Task: estimate the r2SCAN+rVV10 result for Ta₂VC₃ in Immm ((001) in-plane biaxial strain of +1.2%).
Answer: DOS within ~0.2 eV of EF 0.438 states/eV per atom

Q: What does r2SCAN give for V₂SbTe₂ in P6₃/mmc?
A: The DOS within ~0.2 eV of EF is 0.526 states/eV per atom, the spin polarization near the Fermi level is 76.86 % and the maximum site-projected spin moment is 1.776 μB.

Q: What does SCAN give for WMoRu6 in P-6m2?
A: The DOS within ~0.2 eV of EF is 0.942 states/eV per atom.

Task: estimate the PBEsol result for TiTaCoAl₃ in Amm2 ((010) in-plane biaxial strain of +2.25%).
Answer: DOS within ~0.2 eV of EF 0.486 states/eV per atom, elastic strain energy 8.605 meV per atom and ⟨σ∥⟩ (tension positive) 4.140 GPa